* La3YAl8 (P-4m2): PET-OMAD-S (machine-learned potential) incompressibility 66 GPa